Relaxed structures from a DFT study of these cases:
- W on Zn's site with added H near the interface of amorphous Al2O3 on amorphous InGaZn4O7
- W on Zn's site near the interface of amorphous Al2O3 on amorphous InGaZn4O7

They can include metastable forms and reference structures, such as a clean host or a free molecule. Learned potentials proposed many of the starting structures, and made any amorphous part.

A periodic cell (Al52Ga11HIn11O155WZn43, charge +2, net moment 1 μB), relaxed in r2SCAN:
274
Lattice="11 0 0 0 11 0 0 0 25.5228" pbc="T T T"
O 2.196 0.318 0.011
Al 3.636 1.351 0.042
Zn 3.588 4.398 0.036
Zn 0.565 1.319 0.173
O 5.528 3.885 0.157
O 8.575 7.762 0.186
Al 10.693 4.58 0.34
Zn 2.285 6.949 0.343
Zn 10.533 7.902 0.401
Zn 5.112 8.646 0.389
Ga 6.66 0.497 0.507
In 7.573 5.83 0.644
O 7.016 9.727 0.605
O 3.229 8.834 0.792
Zn 8.644 2.292 1.396
O 3.015 5.604 1.438
O 6.039 7.208 1.449
O 3.99 1.847 1.708
O 10.447 1.545 1.829
O 7.782 3.977 2.014
O 6.903 1.353 2.119
O 10.873 4.461 2.137
O 0.907 7.598 2.092
In 7.767 8.456 2.144
In 5.735 3.185 2.235
Zn 4.481 6.526 2.371
Zn 1.382 5.693 2.564
O 8.727 6.6 2.576
Zn 2.399 8.874 2.615
Zn 10.692 10.886 2.778
Ga 3.093 0.934 3.04
O 9.558 9.342 3.033
O 1.692 10.671 3.028
Zn 0.379 2.755 3.151
O 4.874 4.856 3.279
Zn 10.507 7.646 3.472
In 9 4.771 3.558
O 3.848 7.913 3.646
O 7.004 9.587 3.713
Zn 6.342 0.628 3.848
O 2.192 2.391 3.831
O 4.421 10.94 3.858
O 5.51 2.507 4.347
O 1.975 5.448 4.445
Zn 5.316 8.963 4.462
In 3.473 3.826 4.632
O 10.243 3.36 4.689
Zn 5.794 5.701 4.742
Ga 8.682 10.011 4.681
O 10.316 0.155 4.822
O 1.002 8.4 4.833
O 9.991 6.341 5.014
Zn 1.12 10.366 5.023
Zn 2.653 7.264 5.059
O 7.599 4.93 5.179
O 7.71 0.49 5.365
O 6.438 7.313 5.505
Zn 4.27 0.449 5.713
In 0.39 4.828 5.735
Ga 8.208 6.711 5.841
Zn 9.466 1.627 5.903
O 8.926 8.657 5.997
In 6.471 3.213 6.137
O 4.677 4.678 6.07
O 2.413 0.191 6.21
O 5.206 9.715 6.32
In 10.859 7.989 6.545
O 1.803 3.576 6.678
O 3.328 7.68 6.84
Zn 6.632 10.954 6.914
O 5.279 1.513 6.982
Zn 1.495 1.65 6.992
O 8.263 2.586 7.132
Zn 5.341 7.913 7.101
O 0.582 6.187 7.439
Zn 2.872 9.574 7.4
O 10.695 1.464 7.617
O 8.678 6.536 7.656
O 0.916 9.292 7.705
Zn 4.61 4.969 7.984
O 6.173 3.869 8.213
Zn 2.322 6.819 8.234
In 8.004 8.749 8.326
Zn 4.159 1.321 8.541
Ga 1.871 3.86 8.528
Zn 0.071 10.793 8.539
Zn 9.649 2.887 8.581
Zn 7.265 5.433 8.591
O 5.62 6.625 8.561
O 7.148 0.018 8.801
Zn 6.938 2.142 8.76
Zn 10.145 5.742 8.849
O 2.472 2.16 8.926
O 3.844 10.377 8.906
O 3.059 5.115 9.136
O 0.263 4.069 9.383
O 8.674 4.572 9.582
O 9.56 9.915 9.555
O 2.427 7.668 9.934
O 5.463 1.512 10.057
O 8.562 2.032 10.111
Zn 5.524 10.483 10.066
O 1.137 0 10.229
Ga 8.418 0.188 10.299
Zn 5.236 7.295 10.271
O 10.4 6.944 10.51
In 2.796 9.651 10.64
O 7.515 7.36 10.762
In 2.103 1.717 10.999
Ga 1.141 7.228 11.129
H 7.156 9.237 11.132
Ga 8.29 3.604 11.171
Zn 3.403 5.13 11.237
O 4.757 8.91 11.17
Zn 10.745 9.968 11.188
Zn 0.29 4.404 11.362
O 7.145 10.18 11.38
Ga 5.268 2.567 11.492
O 6.506 3.934 11.47
O 3.559 3.238 11.601
O 3.423 0.306 11.838
W 8.869 6.891 11.764
O 4.872 6.223 11.908
O 9.467 0.186 12.046
O 0.498 2.607 12.014
O 9.491 5.009 11.992
O 1.1 8.846 11.98
O 1.636 5.712 12.08
O 9.36 8.492 12.706
Zn 6.3 5.346 12.843
Ga 10.073 1.738 12.901
O 8.441 2.627 12.904
Zn 4.721 7.943 12.966
Zn 8.154 10.034 13.108
O 5.54 1.677 13.218
Al 4.007 0.55 13.458
O 8.021 6.353 13.581
Zn 0.124 8.599 13.678
O 2.948 7.563 13.835
Zn 9.632 5.255 14.006
Zn 4.229 3.223 14.137
Al 1.978 6.068 14.062
O 6.262 8.341 14.136
Ga 7.079 2.471 14.16
Zn 1.401 2.737 14.152
O 2.707 4.439 14.241
O 0.177 6.708 14.207
O 0.079 1.163 14.255
O 3.01 1.673 14.26
O 4.204 10.01 14.35
O 6.205 4.139 14.367
O 10.631 3.785 14.466
O 7.235 10.683 14.615
O 1.252 9.663 14.821
Al 7.526 7.441 15.026
Al 2.86 8.923 14.959
Al 5.791 9.779 15.245
Al 0.344 0.033 15.513
O 7.779 1.933 15.788
O 9.075 7.864 15.816
O 9.695 10.447 15.938
Al 8.121 0.232 16.026
O 4.323 5.708 16.011
O 1.759 6.014 15.966
O 4.59 3.239 16.144
Al 5.886 4.812 16.088
Al 0.142 6.769 16.052
Al 10.79 3.826 16.192
Al 2.933 4.459 16.158
O 6.822 6.4 16.223
O 1.502 3.263 16.287
O 5.351 0.171 16.547
O 10.066 5.465 16.585
O 3.191 8.413 16.595
O 6.464 8.929 16.683
O 0.886 0.587 17
O 7.379 4.188 17.008
Al 9.732 9.005 16.981
Al 4.847 1.792 17.128
O 0.338 8.236 17.062
O 9.837 2.903 17.271
Al 3.533 6.503 17.442
Al 1.627 2.003 17.551
Al 7.954 2.571 17.567
Al 8.537 5.389 17.575
O 7.744 0.061 17.755
Al 6.43 7.485 17.811
Al 1.928 8.669 17.848
O 3.292 1.535 17.943
O 3.058 4.746 17.936
Al 6.098 10.273 17.992
O 6.164 2.359 18.217
O 5.05 6.542 18.433
O 7.791 6.638 18.581
O 2.431 7.212 18.635
O 9.478 9.456 18.677
O 2.211 10.075 18.826
O 1.093 2.946 18.94
O 8.778 1.932 19.13
Al 10.197 3.092 19.137
O 9.173 4.601 19.112
O 5.944 8.832 19.053
O 5.107 0.157 19.331
Al 8.953 0.17 19.274
Al 3.344 0.357 19.269
Al 2.515 4.197 19.502
Al 5.747 3.111 19.742
O 3.946 3.114 20.107
O 6.467 4.705 20.069
O 1.137 5.306 20.075
Al 5.202 5.94 20.094
O 0.734 8.429 20.132
Al 10.005 8.52 20.071
Al 8.188 5.644 20.18
O 10.682 0.276 20.267
Al 2.022 6.974 20.344
Al 1.187 10.161 20.429
O 9.349 7.007 20.482
O 3.575 5.59 20.639
Al 5.033 8.658 20.574
O 7.758 10.803 20.567
O 2.459 0.431 20.802
Al 6.115 0.36 20.89
O 10.533 3.049 20.968
O 3.304 8.352 20.979
O 5.909 2.084 21.166
O 5.864 7.179 21.187
Al 0.579 4.38 21.437
Al 10.75 1.443 21.686
O 9.537 9.201 21.658
O 5.294 9.994 21.666
Al 4.253 2.641 21.858
O 8.376 5.564 22.042
O 2.196 3.769 22.053
O 1.834 6.652 22.148
Al 9.041 7.31 22.207
Al 8.409 10.485 22.241
O 0.962 10.075 22.364
O 9.238 1.131 22.527
Al 3.294 5.349 22.516
Al 2.359 0.324 22.594
O 3.966 1.158 22.79
O 4.718 4.098 22.816
Al 2.975 8.086 22.755
O 6.839 0.33 22.992
O 1.074 1.619 22.953
O 10.799 4.83 22.977
O 7.641 7.953 23.014
Al 5.98 7.236 23.088
O 4.216 6.847 23.161
Al 8.97 4.583 23.342
O 10.442 7.508 23.303
O 7.563 3.389 23.397
Al 10.625 9.328 23.383
Al 5.075 10.57 23.396
Al 7.901 1.669 23.546
O 3.265 9.853 23.501
Al 0.824 6.364 23.666
Al 1.655 3.268 23.783
O 8.972 9.958 23.912
Al 6.051 4.226 23.992
O 2.292 5.101 24.1
O 5.768 8.88 24.107
O 6.532 5.893 24.215
O 1.942 7.877 24.236
Al 7.711 8.896 24.568
O 3.026 2.742 24.776
Al 2.136 9.573 25.027
O 5.063 0.412 25.091
O 0.398 3.156 25.11
O 9.087 4.746 25.123
O 0.309 9.559 25.102
O 8.028 1.471 25.27
O 0.361 6.147 25.441

A periodic cell (Al52Ga11HIn11O155WZn43, charge +2, net moment 1 μB), relaxed in r2SCAN:
274
Lattice="11 0 0 0 11 0 0 0 25.5228" pbc="T T T"
O 2.189 0.319 0.007
Al 3.627 1.356 0.019
Zn 3.567 4.376 0.04
Zn 0.552 1.314 0.198
O 5.513 3.886 0.157
O 8.566 7.762 0.207
Al 10.685 4.575 0.341
Zn 2.3 6.928 0.318
Zn 10.529 7.894 0.404
Zn 5.093 8.652 0.397
Ga 6.65 0.504 0.51
In 7.561 5.833 0.645
O 7.012 9.735 0.62
O 3.205 8.824 0.791
Zn 8.618 2.328 1.39
O 2.995 5.588 1.444
O 6.027 7.212 1.451
O 3.949 1.907 1.675
O 10.41 1.56 1.834
O 7.747 4.003 2.031
O 6.877 1.381 2.117
O 10.839 4.475 2.14
O 0.849 7.61 2.08
In 5.697 3.203 2.247
In 7.737 8.463 2.171
Zn 4.466 6.518 2.364
Zn 1.347 5.714 2.556
O 8.72 6.62 2.615
Zn 2.331 8.885 2.605
Zn 10.629 10.911 2.805
Ga 3.035 0.972 2.984
O 1.64 10.703 2.996
O 9.507 9.356 3.101
Zn 0.335 2.786 3.159
O 4.9 4.888 3.32
Zn 10.469 7.652 3.471
In 8.946 4.794 3.595
O 3.788 7.903 3.605
Zn 6.335 0.615 3.821
O 2.158 2.428 3.81
O 6.953 9.572 3.752
O 4.392 10.982 3.753
O 5.435 2.488 4.385
O 1.928 5.484 4.442
Zn 5.171 9.045 4.376
In 3.431 3.877 4.626
O 10.2 3.397 4.713
Ga 8.648 10.02 4.744
O 10.281 0.181 4.846
Zn 5.775 5.788 4.812
O 1.024 8.45 4.795
Zn 1.119 10.426 5.007
O 9.947 6.437 5.098
Zn 2.665 7.275 5.083
O 7.585 4.973 5.253
O 7.647 0.484 5.392
Zn 4.26 0.647 5.592
O 6.446 7.38 5.621
In 0.365 4.863 5.758
Zn 9.432 1.637 5.925
Ga 8.191 6.775 5.918
O 2.427 0.288 6.144
In 6.431 3.239 6.146
O 4.653 4.71 6.064
O 8.918 8.77 6.18
O 4.898 9.761 6.179
In 10.919 8.051 6.515
O 1.831 3.639 6.678
Zn 6.489 10.841 6.836
Zn 1.507 1.72 6.93
O 3.327 7.629 6.869
O 5.334 1.49 7.015
O 8.209 2.543 7.187
Zn 5.373 8.105 7.182
Zn 2.966 9.619 7.28
O 0.545 6.23 7.471
O 10.72 1.521 7.587
O 0.968 9.37 7.675
O 8.629 6.694 7.777
Zn 4.602 5.12 7.942
O 6.15 3.98 8.191
Zn 2.291 6.859 8.271
O 6.64 9.631 8.329
Zn 4.177 1.213 8.546
Ga 1.933 3.861 8.535
In 8.434 8.713 8.511
Zn 0.145 10.871 8.526
Zn 9.693 2.889 8.574
O 5.652 6.724 8.592
Zn 7.245 5.501 8.662
Zn 6.955 2.311 8.765
O 2.526 2.154 8.915
Zn 10.187 5.722 8.854
O 3.872 10.305 8.907
O 3.085 5.141 9.162
O 0.317 4.06 9.403
O 8.703 4.567 9.529
O 9.538 10.167 9.575
O 5.651 1.367 9.893
O 2.403 7.676 9.983
Zn 5.682 10.215 10.012
O 8.574 2.038 10.072
O 1.203 0.001 10.212
Zn 5.172 7.278 10.295
O 7.872 7.695 10.412
O 10.414 6.927 10.549
In 2.847 9.648 10.63
Ga 8.54 0.325 10.728
In 2.143 1.72 10.993
Ga 8.334 3.615 11.163
Zn 3.451 5.033 11.229
Ga 1.171 7.216 11.215
Zn 10.845 10.07 11.238
O 4.747 8.849 11.255
O 7.094 10.463 11.331
Ga 5.349 2.342 11.406
O 6.52 3.767 11.404
Zn 0.343 4.378 11.376
H 7.451 5.903 11.462
O 3.679 3.142 11.557
W 8.839 6.89 11.674
O 3.475 0.307 11.819
O 9.541 5.001 11.948
O 4.885 6.155 11.909
O 1.04 8.829 12.047
O 0.592 2.612 12.077
O 1.681 5.678 12.104
O 9.674 0.236 12.196
O 9.194 8.413 12.684
Zn 6.353 5.239 12.756
O 8.475 2.612 12.885
Zn 4.706 7.848 12.996
Zn 7.532 9.672 12.976
Ga 10.152 1.833 13.06
O 5.592 1.592 13.184
Al 4.059 0.507 13.446
O 8.078 6.323 13.593
Zn 10.992 8.597 13.715
O 2.955 7.527 13.841
Zn 9.674 5.266 13.976
Ga 7.099 2.407 14.12
Zn 4.289 3.205 14.082
Al 1.995 6.033 14.067
O 6.333 8.345 14.071
Zn 1.507 2.709 14.168
O 2.736 4.401 14.233
O 0.197 6.702 14.215
O 3.107 1.639 14.282
O 6.213 4.086 14.324
O 4.206 9.96 14.347
O 0.182 1.208 14.369
O 10.602 3.737 14.424
O 7.193 10.649 14.618
O 1.224 9.625 14.825
Al 2.836 8.896 14.95
Al 7.568 7.392 15.004
Al 5.761 9.787 15.294
Al 0.369 0.004 15.559
O 7.805 1.896 15.758
O 9.087 7.852 15.811
O 9.715 10.421 15.941
Al 8.134 0.188 15.985
O 4.334 5.683 16.002
O 1.778 5.97 15.959
O 4.604 3.224 16.131
Al 5.902 4.783 16.055
Al 0.172 6.734 16.061
Al 10.792 3.78 16.155
Al 2.967 4.414 16.155
O 6.81 6.383 16.187
O 1.511 3.231 16.277
O 5.32 0.144 16.569
O 10.087 5.428 16.565
O 3.183 8.39 16.583
O 6.423 8.893 16.681
O 7.398 4.163 16.976
Al 9.744 8.981 16.985
O 0.9 0.535 17.061
Al 4.843 1.78 17.122
O 0.344 8.202 17.073
O 9.845 2.878 17.256
Al 3.538 6.47 17.435
Al 7.959 2.534 17.537
Al 1.627 1.981 17.559
Al 8.564 5.347 17.566
O 7.744 0.03 17.725
Al 6.431 7.454 17.799
O 3.07 4.716 17.932
Al 1.938 8.646 17.852
O 3.296 1.528 17.951
Al 6.1 10.251 18.002
O 6.17 2.341 18.202
O 5.053 6.521 18.431
O 7.802 6.606 18.548
O 2.438 7.184 18.629
O 9.478 9.438 18.675
O 2.24 10.041 18.838
O 1.093 2.934 18.938
O 8.779 1.909 19.109
Al 10.199 3.069 19.127
O 9.184 4.58 19.109
O 5.962 8.806 19.059
O 5.114 0.138 19.341
Al 8.951 0.149 19.261
Al 3.353 0.341 19.271
Al 2.517 4.182 19.503
Al 5.756 3.094 19.73
O 3.954 3.102 20.106
O 6.473 4.69 20.057
O 1.135 5.295 20.067
Al 5.202 5.921 20.094
O 0.735 8.412 20.124
Al 10.006 8.509 20.073
Al 8.188 5.627 20.168
O 10.682 0.258 20.262
Al 2.025 6.957 20.339
Al 1.192 10.145 20.425
O 9.329 7.004 20.474
O 3.573 5.577 20.635
Al 5.039 8.639 20.574
O 7.76 10.79 20.562
O 2.456 0.424 20.796
Al 6.119 0.344 20.9
O 10.527 3.032 20.957
O 3.307 8.337 20.975
O 5.92 2.073 21.159
O 5.864 7.157 21.19
Al 0.569 4.367 21.427
Al 10.746 1.429 21.679
O 9.537 9.19 21.659
O 5.3 9.972 21.671
Al 4.267 2.63 21.854
O 2.186 3.766 22.044
O 8.376 5.55 22.035
O 1.829 6.642 22.143
Al 9.028 7.299 22.204
Al 8.408 10.475 22.24
O 0.963 10.059 22.358
O 9.235 1.121 22.525
Al 3.289 5.339 22.514
Al 2.357 0.317 22.588
Al 2.968 8.078 22.75
O 3.972 1.143 22.777
O 4.719 4.092 22.808
O 1.069 1.61 22.942
O 6.835 0.323 22.986
O 10.794 4.81 22.975
O 7.635 7.944 23.021
Al 5.975 7.228 23.092
O 4.21 6.841 23.162
Al 8.962 4.575 23.343
O 10.432 7.493 23.298
O 7.555 3.382 23.397
Al 10.62 9.315 23.379
Al 5.071 10.558 23.397
Al 7.898 1.662 23.544
O 3.262 9.847 23.501
Al 0.817 6.354 23.66
Al 1.637 3.262 23.77
O 8.965 9.949 23.912
Al 6.042 4.221 23.994
O 2.286 5.098 24.096
O 5.766 8.874 24.119
O 6.53 5.886 24.216
O 1.932 7.872 24.228
Al 7.706 8.891 24.578
O 3.026 2.736 24.732
Al 2.124 9.569 25.023
O 5.055 0.408 25.092
O 0.399 3.15 25.116
O 9.077 4.737 25.126
O 0.3 9.554 25.094
O 8.017 1.474 25.271
O 0.358 6.138 25.435

A periodic cell (Al52Ga11HIn11O155WZn43, charge +3, net moment 2 μB), relaxed in r2SCAN:
274
Lattice="11 0 0 0 11 0 0 0 25.5228" pbc="T T T"
O 2.186 0.295 0.02
Al 3.62 1.333 0.024
Zn 3.576 4.34 0.05
O 5.514 3.864 0.149
Zn 0.547 1.296 0.167
Zn 2.382 6.844 0.187
O 8.565 7.755 0.215
Al 10.677 4.57 0.326
Zn 10.54 7.886 0.408
Zn 5.094 8.65 0.379
Ga 6.649 0.494 0.499
In 7.554 5.837 0.627
O 7.003 9.723 0.615
O 3.201 8.781 0.76
Zn 8.618 2.32 1.367
O 2.991 5.58 1.436
O 6.017 7.209 1.453
O 3.947 1.882 1.686
O 10.409 1.551 1.817
O 7.742 3.998 2.009
O 6.877 1.368 2.11
O 10.821 4.466 2.131
O 0.8 7.614 2.102
In 5.704 3.19 2.231
In 7.714 8.464 2.175
Zn 4.448 6.529 2.355
Zn 1.323 5.732 2.505
Zn 2.308 8.861 2.541
O 8.693 6.622 2.646
Zn 10.606 10.895 2.768
Ga 3.028 0.953 2.991
O 1.637 10.681 2.979
Zn 0.327 2.773 3.14
O 9.477 9.355 3.101
O 4.873 4.875 3.291
Zn 10.421 7.644 3.477
In 8.936 4.775 3.569
O 3.768 7.92 3.598
Zn 6.329 0.646 3.833
O 2.143 2.398 3.833
O 6.938 9.598 3.765
O 4.379 10.995 3.818
O 5.476 2.503 4.381
O 1.898 5.463 4.415
Zn 5.148 9.076 4.365
In 3.421 3.87 4.59
O 10.175 3.375 4.702
Ga 8.632 10.031 4.743
O 10.27 0.181 4.812
Zn 5.77 5.742 4.763
O 0.962 8.448 4.82
Zn 2.593 7.271 5.021
Zn 1.1 10.416 4.951
O 9.913 6.431 5.121
O 7.574 4.938 5.241
O 7.656 0.519 5.412
O 6.428 7.339 5.566
Zn 4.242 0.604 5.659
In 0.334 4.855 5.733
Zn 9.413 1.637 5.888
Ga 8.159 6.73 5.917
O 4.63 4.688 6.058
O 2.396 0.198 6.168
In 6.434 3.256 6.157
O 8.884 8.784 6.202
O 4.965 9.733 6.237
In 10.879 8.037 6.533
O 1.745 3.596 6.681
O 3.234 7.626 6.818
Zn 1.497 1.679 6.891
Zn 6.508 10.871 6.862
O 5.309 1.526 7.043
Zn 5.231 7.963 7.031
O 8.254 2.585 7.251
Zn 2.923 9.591 7.324
O 10.728 1.339 7.543
O 0.486 6.185 7.474
O 8.542 6.689 7.786
O 0.972 9.187 7.846
Zn 4.525 5.07 7.938
O 6.167 4.04 8.213
Zn 2.197 6.887 8.256
Zn 9.792 2.702 8.534
Ga 1.806 3.854 8.527
In 8.398 8.735 8.478
O 6.81 9.972 8.512
Zn 4.143 1.29 8.574
O 5.489 6.778 8.557
Zn 0.186 10.766 8.582
Zn 6.934 2.353 8.777
Zn 7.088 5.643 8.793
Zn 10.077 5.735 8.858
O 3.781 10.383 8.919
O 2.459 2.174 8.95
O 2.983 5.116 9.139
O 0.118 4.01 9.344
O 9.535 10.16 9.634
O 5.678 1.388 9.953
O 8.456 5.201 10.048
O 2.596 7.644 9.99
Zn 5.557 10.306 9.982
O 8.584 2.183 10.092
Zn 4.8 7.338 10.212
O 1.125 0.019 10.308
O 10.536 6.909 10.487
O 7.784 7.72 10.516
Ga 8.592 0.416 10.665
In 2.796 9.697 10.681
In 2.118 1.734 11.034
H 7.394 9.387 11.017
Zn 3.464 5.03 11.231
Ga 1.254 7.21 11.164
O 4.751 8.953 11.228
Ga 8.312 3.716 11.267
Ga 5.342 2.397 11.448
O 6.484 3.844 11.437
Zn 0.366 4.395 11.359
Zn 10.786 10.03 11.358
O 7.225 10.297 11.357
O 3.666 3.155 11.568
W 8.901 6.833 11.593
O 3.486 0.352 11.829
O 4.879 6.211 11.862
O 1.153 8.828 12.002
O 0.57 2.639 12.083
O 9.646 4.98 12.068
O 1.723 5.675 12.078
O 9.566 0.279 12.255
O 9.402 8.441 12.623
Zn 6.293 5.299 12.774
O 8.415 2.61 12.879
Zn 4.781 7.924 12.965
O 5.625 1.573 13.174
Ga 10.136 1.955 13.158
Zn 8.128 9.871 13.157
O 8.009 6.321 13.425
Al 4.093 0.5 13.455
Zn 0.102 8.519 13.694
O 3.007 7.517 13.83
Zn 9.7 5.284 14.018
Zn 4.3 3.211 14.11
Al 2.055 6.026 14.069
O 6.348 8.358 14.082
Ga 7.08 2.422 14.154
Zn 1.544 2.645 14.201
O 2.719 4.37 14.236
O 0.243 6.629 14.223
O 0.251 1.115 14.278
O 3.16 1.625 14.318
O 6.193 4.096 14.326
O 4.238 9.949 14.335
O 10.467 3.605 14.434
O 7.252 10.676 14.614
O 1.26 9.577 14.827
Al 7.562 7.371 14.934
Al 2.886 8.875 14.954
Al 5.823 9.761 15.248
Al 0.384 10.961 15.532
O 9.094 7.832 15.725
O 7.812 1.911 15.768
O 9.715 10.405 15.915
Al 8.15 0.211 16.018
O 4.34 5.67 15.988
O 1.831 5.975 15.977
O 4.606 3.217 16.141
Al 5.903 4.782 16.066
O 6.84 6.366 16.146
Al 0.217 6.693 16.072
Al 10.754 3.713 16.152
Al 2.975 4.397 16.166
O 1.488 3.222 16.261
O 5.357 0.144 16.537
O 10.085 5.391 16.508
O 3.196 8.374 16.594
O 6.475 8.906 16.676
Al 9.727 8.945 16.948
O 0.893 0.534 17.023
O 7.391 4.152 16.984
Al 4.844 1.76 17.117
O 0.334 8.172 17.061
O 9.83 2.833 17.277
Al 3.532 6.469 17.413
Al 8.559 5.343 17.542
Al 1.622 1.966 17.553
Al 7.941 2.524 17.574
O 7.75 0.062 17.741
Al 6.437 7.46 17.782
O 3.291 1.511 17.934
O 3.077 4.7 17.93
Al 1.93 8.632 17.852
Al 6.106 10.249 17.988
O 6.158 2.334 18.206
O 5.059 6.512 18.401
O 7.811 6.609 18.518
O 2.431 7.166 18.619
O 9.468 9.427 18.641
O 2.225 10.039 18.821
O 1.089 2.921 18.928
O 5.95 8.801 19.04
Al 10.194 3.06 19.138
O 9.192 4.583 19.084
O 8.761 1.916 19.15
O 5.11 0.132 19.323
Al 8.953 0.148 19.267
Al 3.348 0.33 19.262
Al 2.516 4.17 19.497
Al 5.745 3.091 19.731
O 6.471 4.688 20.04
Al 9.994 8.504 20.048
O 3.943 3.088 20.106
O 1.132 5.278 20.058
Al 8.188 5.619 20.15
Al 5.199 5.92 20.072
O 0.726 8.403 20.102
O 10.675 0.25 20.249
Al 2.018 6.942 20.327
Al 1.185 10.134 20.414
O 9.32 6.998 20.456
O 3.573 5.568 20.626
Al 5.03 8.637 20.559
O 7.752 10.773 20.553
O 2.451 0.412 20.787
Al 6.114 0.338 20.886
O 10.532 3.026 20.962
O 3.295 8.33 20.956
O 5.914 2.066 21.156
O 5.854 7.155 21.177
Al 0.572 4.363 21.428
O 9.528 9.18 21.642
Al 10.743 1.417 21.676
O 5.287 9.97 21.657
Al 4.262 2.619 21.853
O 8.373 5.541 22.018
O 2.182 3.763 22.056
O 1.821 6.624 22.13
Al 9.019 7.294 22.185
Al 8.399 10.463 22.231
O 0.955 10.049 22.345
O 9.229 1.109 22.515
Al 3.288 5.333 22.507
Al 2.353 0.305 22.577
Al 2.956 8.078 22.727
O 3.964 1.135 22.776
O 4.713 4.083 22.806
O 1.066 1.596 22.943
O 6.827 0.314 22.977
O 10.79 4.809 22.971
O 7.63 7.928 23.017
Al 5.966 7.225 23.08
O 4.199 6.843 23.156
Al 8.956 4.57 23.329
O 10.416 7.487 23.287
O 7.552 3.375 23.389
Al 10.612 9.307 23.369
Al 5.066 10.553 23.386
Al 7.891 1.654 23.529
O 3.255 9.839 23.491
Al 0.791 6.351 23.64
Al 1.636 3.248 23.771
O 8.958 9.937 23.901
Al 6.04 4.21 23.985
O 2.299 5.102 24.105
O 5.765 8.87 24.106
O 6.513 5.88 24.212
O 1.908 7.873 24.195
Al 7.706 8.877 24.572
O 3.013 2.716 24.744
Al 2.115 9.553 25.01
O 5.05 0.393 25.09
O 0.391 3.142 25.108
O 9.07 4.739 25.114
O 0.291 9.55 25.087
O 8.012 1.464 25.258
O 0.365 6.132 25.431
